DFT results

According to r2SCAN+rVV10, Zn/Hf co-substituted wurtzite AlN with cation-site fractions of 8.33% Zn and 8.33% Hf (stress-free, one quasi-random Al40Zn4Hf4N48 cell) has an ε$_{11}$^S (static, ⊥ c) of 8.55 and a static dielectric constant along c at fixed strain of 11.33.